DFT results

We ran r²SCAN on an O atom (bonded to 1 In, 1 Ga and 2 Zn; 2.71 Å from the defect) at an O vacancy holding one H (charge -1; as H on metal; the missing O was bonded to 2 In, 1 Ga and 1 Zn; nearest metals Ga at 1.7 Å, Zn at 2.6 Å, In at 2.6 Å, In at 3.0 Å and Zn at 3.4 Å) in low-density non-crystalline InGaZnO<sub>4</sub> (mass density 4.75 g/cm³) (remark: such values missed their lab check; a learned potential made the glass; it may ionize in a larger cell; metals trap two of the electrons, and in HSE06 such forms are almost never as stable as charge +1; includes a lasting rearrangement of the glass) and found that its C_Q (e²qQ/h) of ¹⁷O is 2.20 MHz and its asymmetry η<sub>Q</sub> of the quadrupole coupling tensor is 0.89.